[HISS] single Cl-for-O substitution in an amorphous oxide with cation composition In:Ga:Zn = 1:1:2, at an O site originally bonded to Zn at 1.93 Å, Zn at 2.01 Å, In at 2.08 Å, Zn at 2.11 Å, Fermi level at the conduction band minimum, against ½Cl2 and ½O2 (remark: a learned potential made the glass; not checked against measurements; one site in one model): E_form, charge state +1 = 1.75 eV
[RPBE//rev-vdW-DF2] adsorbed CHNCHC on Co/Si-terminated CoSi(100) (remark: the same calculation in rev-vdW-DF2 missed its lab check): formation energy relative to CH4(g), NH3(g) and H2(g) = 5.94 eV
[r2SCAN+rVV10//rev-vdW-DF2] cyclo-C(CH2CH2)CHCHCHCHCH adsorption structure on Ru(10-15) (remark: the same calculation in rev-vdW-DF2 missed its lab check): E_f (vs. CH4(g), H2(g)) = 5.77 eV
[optB88-vdW//rev-vdW-DF2] MoN adsorbed on the Mo (111) facet (remark: the same calculation in rev-vdW-DF2 missed its lab check): formation energy relative to Mo(s), NH3(g) and H2(g) = -0.27 eV
[HISS] interstitial O in amorphous In-Zn oxide (In:Zn = 1:3), at a site where it rests at charge 0 as a peroxide ion, with O bonded to Zn at 1.98 Å, In at 2.13 Å, and O bonded to Zn at 1.95 Å, Zn at 2.16 Å, Zn at 2.19 Å, Fermi level at the conduction band minimum, against ½O2 (remark: a learned potential made the glass; not checked against measurements, and a related check on crystals missed; one site in one model): E_form, charge state 0 = 0.87 eV, E_form, charge state -2 = -1.41 eV
[DFT (r2SCAN)] interstitial H atom near the interface of a Si3N4 layer on Si(001), 1.0 Å into the Si from interface 1, bonded to 1 N at charge +1, bonded to 1 Si at charge -1, Fermi level at the VBM of Si, against H2 molecules (remark: one site in one model; not checked against measurements): E_form(q = +1) = 0.04 eV, E_form(q = 0) = 0.81 eV, E_form(q = -1) = 1.06 eV
[DFT (r2SCAN)] single N-for-O substitution in an amorphous oxide with cation composition In:Ga:Zn = 2:3:1, at an O site originally bonded to Ga at 1.86 Å, Ga at 2.06 Å, In at 2.20 Å, In at 2.23 Å, Fermi level at the conduction band minimum, against ½N2 and ½O2 (remark: a learned potential made the glass; not checked against measurements, and a related check on crystals missed; a single hole may be bound too weakly; one site in one model): E_form, charge state 0 = 4.70 eV
[rev-vdW-DF2] Al(N(CH3)2)3F adsorbed on Al/Rh-terminated RhAl(110) (remark: this method missed its lab check): ΔEf (vs. Al(s), CH4(g), NH3(g), HF(g), H2(g)) = 1.04 eV
[optB88-vdW//rev-vdW-DF2] Al(dmap)Cl adsorbed on Al/Ni-terminated NiAl(110), dmap: 1-dimethylamino-2-propoxide (remark: the same calculation in rev-vdW-DF2 missed its lab check): formation energy (against Al(s), CH4(g), H2O(g), NH3(g), HCl(g) and H2(g)) = -0.40 eV
[r2SCAN+rVV10//rev-vdW-DF2] NbBr2/NbSi2(10-12) (Si-terminated) (remark: the same calculation in rev-vdW-DF2 missed its lab check; the surface itself rearranges): formation energy relative to Nb(s), HBr(g) and H2(g) = -3.79 eV
[optB88-vdW//rev-vdW-DF2] Ti(HCl)CpNCl adsorbed on N/Ti-terminated TiN(100) (remark: the same calculation in rev-vdW-DF2 missed its lab check; some starts fell apart, so it may be short-lived): ΔEf (vs. Ti(s), CH4(g), HCl(g), NH3(g), H2(g)) = 2.19 eV
[DFT (r2SCAN)] single F-for-O substitution in an amorphous oxide with cation composition In:Ga:Zn = 2:1:3, at an O site originally bonded to Ga at 1.84 Å, Zn at 2.00 Å, Ga at 2.15 Å, In at 2.18 Å, Fermi level at the conduction band minimum, against ½F2 and ½O2 (remark: a learned potential made the glass; not checked against measurements; one site in one model): E_form, charge state +1 = -0.86 eV
[rev-vdW-DF2] OH adsorbed on the Ir (211) facet (remark: this method missed its lab check): E_f (vs. H2O(g), H2(g)) = -0.68 eV
[DD-PBE0] an O vacancy holding one H in amorphous InGaZnO4 (cooled at 3 K/ps), mean over sites, Fermi level at the conduction band minimum, against ½O2 and ½H2 (remark: a learned potential made the glass; not checked against measurements; some of its traps are shallow in r2SCAN, and may ionise in a larger cell): E_form, charge state -1 = 4.27 eV
[r2SCAN+rVV10//rev-vdW-DF2] Al(N(CH3)2)(Me-amd) adsorbed on Al-terminated θ-CuAl2(001), Me-amd: N,N'-dimethylacetamidinate (remark: the same calculation in rev-vdW-DF2 missed its lab check): formation energy w.r.t. Al(s) + CH4(g) + NH3(g) + H2(g) = 4.06 eV
[HSE06 (relaxed in HSE06)] interstitial F in amorphous In-Ga-Zn-O with an In:Ga:Zn atomic ratio of 2:2:1, at a site where it rests at charge -1 as a fluoride ion, with F bonded to In at 2.19 Å, Ga at 2.21 Å, In at 2.21 Å, Fermi level at the conduction band minimum, against ½F2 (remark: a learned potential made the glass; not checked against measurements; one site in one model): E_form, charge state -1 = -3.04 eV
[hybrid DFT (HSE06)] V_O near the a-Al2O3/a-In3GaZn2O8 interface, 5.4 Å into the amorphous In3GaZn2O8 from interface 1, at a site bonded to 3 In + 1 Zn, Fermi level at the VBM of amorphous In3GaZn2O8, against O2 molecules (remark: one site in one model; not converged with the cell's size; not checked against measurements): E_form(q = 0) = 3.47 eV
[RPBE//rev-vdW-DF2] CCCCC adsorbed on Al/Sc-terminated Al3Sc(111) (remark: the same calculation in rev-vdW-DF2 missed its lab check): E_f (vs. CH4(g), H2(g)) = 9.80 eV
[optB88-vdW//rev-vdW-DF2] adsorbed Co(CH2CHCH) on Al/Co-terminated CoAl(110) (remark: the same calculation in rev-vdW-DF2 missed its lab check): formation energy relative to Co(s), CH4(g) and H2(g) = 3.69 eV
[r2SCAN+rVV10//rev-vdW-DF2] Ti(CH3CH(CH3)O)(CH3C(CH3)O) adsorbed on Si/Ti-terminated C54-TiSi2(131) (axes a < b < c) (remark: the same calculation in rev-vdW-DF2 missed its lab check): formation energy w.r.t. Ti(s) + CH4(g) + H2O(g) + H2(g) = -0.11 eV
[HSE06 (relaxed in HSE06)] interstitial F in amorphous In-Ga-Zn-O with an In:Ga:Zn atomic ratio of 3:1:2, at a site where it rests at charge -1 as a fluoride ion, with F bonded to Ga at 1.83 Å, In at 2.24 Å, Fermi level at the conduction band minimum, against ½F2 (remark: a learned potential made the glass; not checked against measurements; one site in one model): E_form, charge state -1 = -2.88 eV
[DFT (r2SCAN)] N on O's site in amorphous In-Ga-Zn oxide (In:Ga:Zn = 10:1:1), at an O site originally bonded to In at 2.01 Å, In at 2.12 Å, In at 2.14 Å, Fermi level at the conduction band minimum, against ½N2 and ½O2 (remark: a learned potential made the glass; not checked against measurements, and a related check on crystals missed; one site in one model): E_form, charge state +1 = 5.14 eV, E_form, charge state -1 = 4.63 eV
[r2SCAN+rVV10//rev-vdW-DF2] cyclo[C(CH3)CH2CH2CHCH] adsorbed on Pt(111) (remark: the same calculation in rev-vdW-DF2 missed its lab check): E_f (vs. CH4(g), H2(g)) = 4.21 eV
[HSE06 (relaxed in HSE06)] H2O impurity (one molecule, intact or as two OH) in amorphous 3:1:1 In-Ga-Zn oxide, at a site beside a void where it rests at charge 0 as two hydroxyls, with O bonded to In at 2.20 Å, In at 2.21 Å, In at 2.42 Å, and O bonded to Ga at 1.88 Å, In at 2.16 Å, Fermi level at the conduction band minimum, against water vapour (remark: a learned potential made the glass; not checked against measurements, and a related check on crystals missed; without dispersion; one site in one model): E_form, charge state 0 = -1.02 eV
[hybrid DFT (HSE06)] substitutional silicon defect (Si_C) near the SiO2-on-SiC interface (4H polytype, (11-20) plane), 3.7 Å into the 4H-SiC from interface 2, at a site bonded to 4 Si, Fermi level at the VBM of 4H-SiC, against Si and graphite (remark: one site in one model; not checked against measurements): E_form(q = 0) = 3.93 eV
[RPBE//rev-vdW-DF2] Co(CO)2 adsorbed on Si-terminated CoSi2(111) precovered with 16.1 Si per nm², 1.12 nm² cell (remark: the same calculation in rev-vdW-DF2 missed its lab check on clean surfaces): formation energy w.r.t. Co(s) + CH4(g) + H2O(g) + H2(g) = 3.09 eV, weakening of adsorption relative to the clean surface (positive if weaker) = 0.34 eV
[r2SCAN+rVV10//rev-vdW-DF2] Mo(N(CH3)2) adsorbed on Mo/Si-terminated tetragonal MoSi2(110) (remark: the same calculation in rev-vdW-DF2 missed its lab check): formation energy w.r.t. Mo(s) + CH4(g) + NH3(g) + H2(g) = 2.64 eV
[hybrid DFT (HSE06)] H_i in a-In-Ga-O (In:Ga = 1:5), mean over 9 sites with 1 In + 1 Ga around the site, Fermi level at the conduction band minimum, against ½H2 (remark: a learned potential made the glass; not checked against measurements): formation energy of the defect with charge -1 (non-hydride configurations excluded at charge -1) = 0.67 eV
[hybrid DFT (HSE06)] near-interface O vacancy in GeO2/Ge(001), 2.5 Å into the amorphous GeO2 from interface 2, at a site bonded to 2 Ge, Fermi level at the VBM of Ge, against O2 molecules (remark: one site in one model; not converged with the cell's size; not checked against measurements): E_form(q = +1) = 4.21 eV
[HSE06 (relaxed in HSE06)] Cl_i in a-In-Zn-O (In:Zn = 1:5), at a site where it rests at charge -1 as a chloride ion, with Cl bonded to Zn at 2.29 Å, In at 2.73 Å, Fermi level at the conduction band minimum, against ½Cl2 (remark: a learned potential made the glass; not checked against measurements; one site in one model; includes a lasting rearrangement of the glass): E_form, charge state -1 = -1.30 eV
[DFT (r2SCAN)] one added water molecule (whole or as two hydroxyls) in amorphous In-Zn oxide (In:Zn = 1:1), at a site beside a void where it rests at charge 0 as two hydroxyls, with O bonded to In at 2.12 Å, Zn at 2.16 Å, Zn at 2.29 Å, and O bonded to Zn at 2.04 Å, In at 2.29 Å, In at 2.33 Å, Fermi level at the conduction band minimum, against water vapour (remark: a learned potential made the glass; not checked against measurements, and a related check on crystals missed; without dispersion; one site in one model; includes a lasting rearrangement of the glass): E_form, charge state 0 = -0.94 eV
[hybrid DFT (HSE06)] F on O's site in amorphous In-Ga-Zn oxide (In:Ga:Zn = 5:1:6), at an O site originally bonded to In at 2.03 Å, Zn at 2.05 Å, In at 2.09 Å, Zn at 2.44 Å, Fermi level at the conduction band minimum, against ½F2 and ½O2 (remark: a learned potential made the glass; not checked against measurements; one site in one model; in a larger cell the conduction band may take its electrons): E_form, charge state -1 = 0.45 eV